Relaxed structures from a DFT study of Bi on As's site at the As core of the Frank partial of vacancy type in GaAs (F-43m)

They can include metastable forms and reference structures, such as a clean host or a free molecule. Learned potentials proposed many of the starting structures, and made any amorphous part.

The defect in the dipole's cell (As307BiGa308), relaxed in r2SCAN:
616
Lattice="21.3215 -21.2769 -1.8854 20.0624 21.2769 1.9412 0 0 16.0337" pbc="T T T"
Ga 26.288 -11.037 0.032
As 26.292 -8.58 0.034
Ga 28.537 -7.607 0.01
As 33.069 -7.445 0.036
Ga 7.857 -6.659 0.041
As 28.512 -5.199 0.023
Ga 24.01 -4.542 0.042
As 7.899 -4.194 0.029
Ga 30.556 -3.876 0.037
Ga 10.261 -3.659 -0.048
Ga 3.354 -2.957 0.028
As 24.103 -2.108 0.039
Ga 29.542 -1.695 0.036
Ga 26.364 -1.221 0.023
Ga 12.705 -0.747 0.019
As 3.499 -0.472 0.04
As 37.711 -0.354 0.048
As 19.106 -18.344 0.09
Ga 21.492 -17.58 0.093
As 21.583 -15.117 0.072
Ga 23.94 -14.337 0.061
Ga 16.946 -14.104 0.076
As 23.97 -11.874 0.051
As 17.003 -11.64 0.068
Ga 19.347 -10.95 0.064
Ga 12.43 -10.408 0.074
As 19.38 -8.5 0.061
As 12.447 -7.955 0.084
Ga 21.702 -7.754 0.052
Ga 14.815 -7.396 0.057
Ga 35.275 -6.257 0.054
As 21.71 -5.309 0.052
As 14.847 -4.965 0.059
Ga 17.192 -4.33 0.063
As 35.281 -3.732 0.051
Ga 37.64 -2.85 0.055
As 17.244 -1.91 0.088
Ga 19.559 -1.171 0.066
Bi 12.421 1.818 0.783
Ga 9.469 7.594 1.826
As 7.362 6.191 1.946
As 14.091 7.652 1.93
As 9.528 10.05 1.889
Ga 11.685 11.345 1.92
Ga 27.457 -14.286 2.04
As 27.474 -11.782 2.043
Ga 29.681 -10.603 2.024
As 29.758 -8.143 2.036
Ga 25.152 -7.764 2.041
Ga 31.893 -6.774 2.044
As 25.153 -5.313 2.042
Ga 27.41 -4.381 2.028
As 31.889 -4.266 2.042
As 4.504 -3.837 2.03
Ga 6.894 -3.173 2.031
Ga 34.056 -2.931 2.048
As 27.728 -1.951 2.03
Ga 22.995 -1.248 2.047
As 7.179 -0.655 2.017
As 34.067 -0.304 2.04
Ga 4.817 0.317 2.017
Ga 31.875 0.994 2.029
As 22.991 1.179 2.044
Ga 25.297 1.955 2.032
As 4.969 2.819 2.011
As 32.157 3.476 2.02
Ga 7.375 3.612 2.025
Ga 34.541 4.03 2.023
As 25.3 4.361 2.022
As 18.531 4.526 2.041
Ga 27.645 4.927 2.019
Ga 20.82 5.302 2.027
As 34.652 6.516 2.011
As 27.724 7.359 2.004
As 20.844 7.742 1.994
Ga 30.103 7.861 2.006
Ga 23.157 8.477 1.997
Ga 16.335 8.586 1.965
As 30.124 10.317 1.997
As 23.184 10.92 1.982
As 16.306 11.028 1.952
Ga 25.523 11.596 1.987
Ga 18.612 11.867 1.965
As 25.555 14.042 1.975
As 18.637 14.323 1.955
Ga 20.977 15.105 1.965
As 21.045 17.564 1.957
As 22.679 -18.407 2.102
Ga 17.937 -17.492 2.093
As 25.117 -15.146 2.068
As 18.063 -15.014 2.079
Ga 20.424 -14.278 2.077
As 20.481 -11.815 2.067
As 13.548 -11.34 2.068
Ga 22.816 -11.044 2.057
Ga 15.9 -10.722 2.071
As 22.843 -8.586 2.053
As 15.925 -8.273 2.071
As 8.959 -7.573 2.052
Ga 18.27 -7.624 2.065
Ga 11.309 -6.97 2.059
As 18.295 -5.187 2.068
As 11.325 -4.487 2.06
Ga 20.609 -4.453 2.058
Ga 13.736 -4.116 2.068
As 20.688 -2.017 2.059
As 13.7 -1.72 2.083
Ga 16.077 -1.07 2.075
Ga 38.952 0.454 2.05
As 16.244 1.324 2.103
Ga 18.514 2.093 2.066
Ga 13.979 5.254 2.121
As 11.546 4.743 2.53
As 12.73 1.494 3.557
As 10.852 6.889 3.689
Ga 12.895 8.286 3.912
As 12.893 10.719 3.928
As 15.149 14.254 3.945
As 17.504 17.6 3.948
As 19.97 20.877 3.947
Ga 26.275 -11.037 4.048
As 26.283 -8.577 4.048
As 12.449 -7.943 4.04
Ga 28.512 -7.572 4.033
As 33.074 -7.46 4.045
As 28.498 -5.176 4.041
Ga 24.013 -4.544 4.049
Ga 30.554 -3.872 4.043
Ga 3.354 -2.96 4.026
Ga 29.54 -1.693 4.018
Ga 26.367 -1.226 4.045
As 3.504 -0.476 3.997
Ga 1.164 0.397 3.994
As 30.536 0.502 4.038
Ga 35.36 0.516 4.036
As 26.399 1.153 4.045
Ga 21.863 2.019 4.049
As 35.617 3.047 4.031
Ga 3.747 3.652 3.996
As 28.736 4.118 4.042
As 21.914 4.453 4.036
Ga 31.123 4.478 4.037
Ga 24.22 5.193 4.042
Ga 17.422 5.347 4.044
As 31.211 6.936 4.016
Ga 33.575 7.478 4.018
As 24.271 7.622 4.001
As 17.436 7.781 3.989
Ga 26.611 8.274 3.987
Ga 19.733 8.586 3.998
As 26.641 10.707 3.985
As 19.747 11.035 3.976
Ga 29.016 11.245 3.998
Ga 15.132 11.777 3.955
Ga 22.074 11.796 3.983
As 22.119 14.253 3.972
Ga 24.472 14.966 3.981
Ga 17.467 15.131 3.957
Ga 19.872 18.4 3.957
As 19.106 -18.345 4.101
Ga 21.492 -17.583 4.106
As 21.581 -15.12 4.084
Ga 23.936 -14.341 4.076
Ga 16.945 -14.11 4.081
As 23.962 -11.876 4.064
As 17.003 -11.646 4.072
Ga 19.348 -10.952 4.071
Ga 12.437 -10.396 4.057
As 19.382 -8.502 4.067
Ga 21.704 -7.755 4.059
Ga 14.815 -7.38 4.081
Ga 7.855 -6.644 4.056
Ga 35.276 -6.26 4.059
As 21.713 -5.31 4.059
As 14.842 -4.946 4.09
Ga 17.189 -4.325 4.072
As 7.896 -4.173 4.059
As 35.281 -3.733 4.05
Ga 37.639 -2.849 4.063
As 24.104 -2.11 4.052
As 17.244 -1.905 4.06
Ga 19.558 -1.166 4.053
As 37.71 -0.353 4.052
Ga 8.251 0.111 4.145
As 19.565 1.265 4.09
Ga 15.031 2.116 4.055
As 8.551 2.616 4.055
As 15.157 4.509 4.09
Ga 10.264 -3.658 4.169
Ga 12.699 -0.801 4.169
Ga 11.017 3.114 4.304
As 10.342 -1.244 4.816
Ga 28.614 1.829 4.799
Ga 9.549 7.351 5.791
As 9.592 9.896 5.839
As 7.346 6.153 5.906
As 13.994 7.538 5.947
Ga 11.684 11.321 5.929
As 27.489 -11.799 6.04
Ga 29.713 -10.654 5.965
As 29.772 -8.177 6.009
Ga 31.891 -6.774 6.041
Ga 27.408 -4.371 6.048
As 31.889 -4.261 6.048
As 4.469 -3.851 6.039
As 27.747 -1.944 6.045
As 34.127 -0.335 6.048
Ga 4.665 0.339 6.028
Ga 31.935 0.873 6.039
Ga 25.224 1.914 6.039
As 4.947 2.822 6.001
As 32.153 3.412 6.029
Ga 7.369 3.603 6.023
Ga 34.526 4.02 6.033
As 25.342 4.343 6.028
Ga 27.671 5.061 6.024
Ga 20.806 5.292 6.04
As 34.65 6.507 6.024
As 27.71 7.458 6.011
As 20.856 7.734 5.999
Ga 30.106 7.881 6.014
Ga 16.251 8.521 5.984
Ga 23.167 8.48 6.003
As 30.132 10.333 6.005
As 23.187 10.921 5.989
As 16.283 10.984 5.965
Ga 25.531 11.581 5.995
Ga 18.592 11.846 5.976
As 25.559 14.034 5.988
As 18.627 14.308 5.964
Ga 20.969 15.096 5.972
As 21.043 17.559 5.961
As 22.688 -18.406 6.114
Ga 17.934 -17.492 6.101
As 25.136 -15.146 6.077
As 18.06 -15.013 6.088
Ga 20.419 -14.278 6.085
Ga 27.493 -14.306 6.052
As 20.478 -11.814 6.076
As 13.538 -11.32 6.074
Ga 22.812 -11.042 6.067
Ga 15.9 -10.736 6.076
As 22.841 -8.584 6.063
As 15.928 -8.293 6.072
Ga 25.149 -7.759 6.053
As 8.973 -7.579 6.058
Ga 18.27 -7.629 6.072
Ga 11.358 -7.099 6.072
As 25.153 -5.309 6.054
As 18.293 -5.194 6.072
As 11.413 -4.673 6.077
Ga 20.606 -4.46 6.063
Ga 13.753 -4.035 6.101
Ga 6.836 -3.169 6.061
Ga 34.071 -2.947 6.055
As 20.662 -2.026 6.064
As 13.865 -1.599 6.149
Ga 22.973 -1.258 6.054
Ga 16.207 -1.036 6.085
As 6.923 -0.637 6.079
Ga 38.96 0.452 6.058
As 22.946 1.168 6.05
As 16.074 1.367 6.14
Ga 18.4 2.107 6.083
As 18.506 4.535 6.066
Ga 13.896 5.092 6.083
As 12.086 3.482 6.433
As 10.382 -1.193 7.34
Ga 28.616 1.831 7.271
As 10.686 6.906 7.855
Ga 12.827 8.217 7.942
As 12.872 10.676 7.94
Ga 26.287 -11.036 8.048
Ga 28.536 -7.605 8.027
As 28.511 -5.198 8.041
As 7.916 -4.175 8.043
Ga 10.28 -3.624 7.977
Ga 3.352 -2.957 8.044
Ga 26.366 -1.221 8.039
Ga 8.334 0.211 7.958
Ga 1.159 0.398 8.033
As 30.535 0.502 8.038
As 26.403 1.158 8.033
As 8.586 2.831 8.047
As 35.616 3.043 8.038
Ga 3.764 3.654 8.005
As 28.736 4.124 8.011
As 21.922 4.45 8.039
Ga 31.125 4.48 8.017
Ga 24.225 5.192 8.014
As 31.211 6.937 8.017
Ga 33.572 7.492 8.022
As 24.269 7.621 8.013
As 17.448 7.781 7.984
Ga 26.609 8.271 8.032
Ga 19.742 8.585 7.993
As 26.638 10.704 8.011
As 19.749 11.032 7.981
Ga 29.01 11.243 8.008
Ga 15.111 11.763 7.96
Ga 22.073 11.792 7.99
As 15.142 14.248 7.954
As 22.111 14.247 7.98
Ga 24.46 14.957 7.985
Ga 17.463 15.129 7.964
As 17.505 17.601 7.956
Ga 19.878 18.403 7.964
As 19.995 20.88 7.954
As 19.104 -18.343 8.107
Ga 21.489 -17.579 8.109
As 21.582 -15.117 8.089
Ga 23.939 -14.336 8.077
Ga 16.947 -14.107 8.092
As 23.969 -11.873 8.067
As 17.004 -11.643 8.083
Ga 19.348 -10.951 8.08
Ga 12.431 -10.411 8.09
As 26.291 -8.579 8.051
As 19.382 -8.502 8.075
As 12.449 -7.958 8.099
Ga 21.703 -7.755 8.068
Ga 14.819 -7.404 8.074
As 33.069 -7.445 8.052
Ga 7.866 -6.645 8.056
Ga 35.274 -6.257 8.07
As 21.712 -5.31 8.067
As 14.855 -4.975 8.076
Ga 24.011 -4.543 8.057
Ga 17.197 -4.332 8.08
Ga 30.556 -3.876 8.053
As 35.281 -3.731 8.067
Ga 37.639 -2.85 8.072
As 24.105 -2.109 8.054
As 17.251 -1.913 8.102
Ga 29.542 -1.695 8.053
Ga 19.564 -1.174 8.083
Ga 12.708 -0.601 8.098
As 3.494 -0.472 8.055
As 37.711 -0.354 8.065
Ga 35.361 0.514 8.061
As 19.576 1.257 8.055
Ga 21.87 2.016 8.057
As 15.118 4.521 8.117
Ga 17.392 5.35 8.079
Ga 14.962 2.116 8.229
Ga 10.714 4.417 8.185
As 12.603 1.735 8.864
Ga 9.462 7.591 9.822
As 14.091 7.662 9.943
As 9.528 10.047 9.903
Ga 11.683 11.345 9.934
Ga 29.68 -10.604 10.038
Ga 27.41 -4.381 10.045
As 4.504 -3.837 10.046
Ga 6.893 -3.171 10.045
As 27.728 -1.95 10.048
As 7.166 -0.656 10.028
Ga 4.809 0.317 10.033
Ga 31.875 0.994 10.046
Ga 25.303 1.956 10.048
As 4.962 2.819 10.026
As 32.156 3.476 10.037
Ga 7.367 3.608 10.03
Ga 34.541 4.029 10.039
As 25.302 4.362 10.038
Ga 27.647 4.927 10.035
Ga 20.828 5.304 10.042
As 7.357 6.189 9.96
As 34.652 6.515 10.027
As 27.725 7.359 10.02
As 20.846 7.743 10.01
Ga 30.103 7.861 10.023
Ga 23.16 8.48 10.013
Ga 16.338 8.587 9.98
As 30.124 10.317 10.013
As 23.187 10.924 9.998
As 16.307 11.029 9.968
Ga 25.527 11.603 10.004
Ga 18.613 11.867 9.981
As 25.563 14.05 9.992
As 18.637 14.323 9.972
Ga 20.977 15.104 9.982
As 21.044 17.564 9.974
As 22.676 -18.407 10.118
Ga 17.937 -17.492 10.11
As 25.116 -15.146 10.085
As 18.063 -15.014 10.097
Ga 20.424 -14.278 10.094
Ga 27.456 -14.284 10.054
As 20.48 -11.815 10.084
As 27.472 -11.782 10.06
As 13.549 -11.343 10.084
Ga 22.816 -11.044 10.074
Ga 15.902 -10.729 10.087
As 22.842 -8.586 10.071
As 15.93 -8.282 10.084
As 29.758 -8.144 10.052
Ga 25.152 -7.764 10.058
As 8.96 -7.572 10.068
Ga 18.274 -7.628 10.081
Ga 11.311 -6.976 10.073
Ga 31.893 -6.775 10.06
As 25.152 -5.313 10.059
As 18.301 -5.192 10.082
As 11.329 -4.494 10.072
Ga 20.614 -4.457 10.074
As 31.889 -4.266 10.059
Ga 13.737 -4.123 10.074
Ga 34.056 -2.931 10.065
As 20.696 -2.02 10.074
As 13.709 -1.727 10.077
Ga 23 -1.249 10.063
Ga 16.086 -1.079 10.092
As 34.067 -0.304 10.057
Ga 38.951 0.454 10.067
As 22.999 1.178 10.058
As 16.258 1.314 10.106
Ga 18.526 2.094 10.076
As 18.541 4.524 10.059
Ga 13.997 5.268 10.138
As 11.569 4.766 10.55
As 12.746 1.491 11.393
As 10.848 6.897 11.69
Ga 12.898 8.29 11.925
As 12.891 10.722 11.943
Ga 3.353 -2.961 12.042
Ga 29.54 -1.693 12.035
As 3.501 -0.476 12.014
Ga 1.162 0.397 12.011
Ga 15.04 2.115 12.036
As 35.617 3.047 12.048
Ga 3.743 3.653 12.011
As 31.211 6.935 12.033
Ga 33.575 7.476 12.034
As 24.272 7.623 12.017
As 17.439 7.782 12.005
Ga 26.612 8.275 12.003
Ga 19.736 8.587 12.015
As 26.642 10.708 12.002
As 19.748 11.036 11.992
Ga 29.016 11.246 12.014
Ga 15.132 11.778 11.97
Ga 22.075 11.797 11.999
As 15.148 14.255 11.961
As 22.119 14.253 11.988
Ga 24.473 14.967 11.998
Ga 17.467 15.132 11.973
As 17.503 17.6 11.965
Ga 19.871 18.4 11.973
As 19.969 20.877 11.964
As 19.107 -18.344 12.118
Ga 21.493 -17.583 12.124
As 21.581 -15.12 12.102
Ga 23.937 -14.341 12.094
Ga 16.945 -14.111 12.099
As 23.962 -11.876 12.082
As 17.003 -11.647 12.091
Ga 19.348 -10.952 12.089
Ga 26.275 -11.037 12.065
Ga 12.437 -10.401 12.072
As 26.283 -8.577 12.066
As 19.382 -8.503 12.085
As 12.451 -7.949 12.054
Ga 21.704 -7.756 12.077
Ga 28.512 -7.574 12.05
As 33.074 -7.459 12.062
Ga 14.818 -7.391 12.09
Ga 7.856 -6.645 12.072
Ga 35.276 -6.259 12.076
As 21.714 -5.311 12.077
As 28.498 -5.177 12.058
As 14.85 -4.959 12.089
Ga 24.014 -4.545 12.067
Ga 17.196 -4.332 12.086
As 7.897 -4.173 12.073
Ga 30.554 -3.873 12.061
As 35.281 -3.733 12.067
Ga 37.639 -2.849 12.08
As 24.105 -2.111 12.071
As 17.255 -1.913 12.072
Ga 19.567 -1.17 12.067
Ga 26.368 -1.226 12.063
Ga 12.698 -0.8 12.128
As 37.71 -0.353 12.07
As 30.536 0.502 12.055
Ga 35.36 0.516 12.053
As 26.399 1.153 12.064
As 19.578 1.261 12.097
Ga 21.872 2.019 12.061
As 8.542 2.606 12.056
As 28.735 4.117 12.059
As 15.169 4.508 12.1
As 21.919 4.453 12.052
Ga 31.123 4.478 12.054
Ga 24.223 5.194 12.059
Ga 17.434 5.349 12.06
Ga 10.268 -3.665 12.171
Ga 8.241 0.1 12.15
Ga 11.011 3.08 12.218
As 10.342 -1.249 12.799
Ga 28.614 1.828 12.817
Ga 9.549 7.349 13.805
As 7.346 6.153 13.919
As 9.594 9.895 13.851
Ga 11.686 11.322 13.946
Ga 29.715 -10.658 13.982
As 29.774 -8.18 14.025
Ga 4.665 0.337 14.043
As 4.945 2.821 14.012
As 32.153 3.412 14.046
Ga 7.364 3.604 14.028
As 25.341 4.343 14.046
Ga 27.671 5.061 14.041
As 34.649 6.507 14.041
As 13.999 7.547 13.961
As 27.709 7.457 14.028
As 20.858 7.736 14.015
Ga 30.106 7.88 14.03
Ga 16.257 8.529 13.999
Ga 23.169 8.481 14.019
As 30.132 10.331 14.021
As 23.188 10.922 14.006
As 16.285 10.99 13.98
Ga 25.531 11.582 14.012
Ga 18.594 11.848 13.992
As 25.56 14.034 14.004
As 18.628 14.31 13.98
Ga 20.97 15.097 13.988
As 21.043 17.56 13.978
As 22.692 -18.406 14.131
Ga 17.935 -17.491 14.118
As 25.139 -15.147 14.094
As 18.06 -15.013 14.106
Ga 20.42 -14.277 14.103
Ga 27.496 -14.307 14.07
As 20.478 -11.814 14.094
As 27.49 -11.8 14.057
As 13.538 -11.32 14.092
Ga 22.812 -11.042 14.085
Ga 15.899 -10.734 14.094
As 22.841 -8.584 14.082
As 15.926 -8.29 14.091
Ga 25.149 -7.759 14.071
As 8.97 -7.583 14.074
Ga 18.269 -7.63 14.089
Ga 11.357 -7.107 14.085
Ga 31.892 -6.775 14.059
As 25.153 -5.309 14.072
As 18.292 -5.195 14.091
As 11.411 -4.683 14.083
Ga 20.605 -4.46 14.081
Ga 27.409 -4.371 14.065
As 31.889 -4.262 14.065
Ga 13.755 -4.057 14.092
As 4.468 -3.852 14.055
Ga 6.835 -3.177 14.076
Ga 34.072 -2.947 14.072
As 20.662 -2.026 14.083
As 27.746 -1.944 14.064
As 13.877 -1.624 14.099
Ga 22.973 -1.258 14.072
Ga 16.217 -1.044 14.095
As 6.923 -0.644 14.092
As 34.127 -0.335 14.066
Ga 38.96 0.452 14.076
Ga 31.934 0.873 14.056
As 22.944 1.169 14.069
As 16.091 1.361 14.119
Ga 25.222 1.914 14.058
Ga 18.414 2.109 14.082
Ga 34.526 4.02 14.051
As 18.512 4.537 14.083
Ga 13.921 5.106 14.089
Ga 20.811 5.294 14.056
As 12.029 3.575 14.342
As 10.359 -1.246 15.316
Ga 28.615 1.83 15.29
As 10.686 6.933 15.877
Ga 8.338 0.197 15.968
Ga 3.77 3.653 16.022
As 28.735 4.124 16.029
Ga 31.124 4.48 16.035
Ga 24.224 5.191 16.032
As 31.211 6.937 16.034
Ga 33.571 7.492 16.039
As 24.268 7.62 16.03
As 17.456 7.799 15.999
Ga 12.839 8.222 15.962
Ga 26.608 8.27 16.049
Ga 19.749 8.593 16.01
As 12.875 10.68 15.958
As 26.636 10.702 16.028
As 19.752 11.039 15.998
Ga 29.009 11.24 16.024
Ga 15.113 11.766 15.977
Ga 22.076 11.795 16.007
As 15.143 14.25 15.971
As 22.111 14.249 15.996
Ga 24.46 14.956 16.002
Ga 17.464 15.13 15.981
As 17.505 17.601 15.972
Ga 19.879 18.403 15.981
As 19.995 20.88 15.972
Ga 1.162 0.399 16.051
As 30.534 0.502 16.055
Ga 35.361 0.514 16.078
As 26.4 1.158 16.052
As 19.565 1.26 16.072
Ga 21.863 2.016 16.074
As 8.57 2.833 16.055
As 35.617 3.044 16.055
As 15.133 4.542 16.128
As 21.92 4.45 16.058
Ga 17.401 5.373 16.09
Ga 15.04 2.137 16.203
Ga 10.657 4.45 16.156
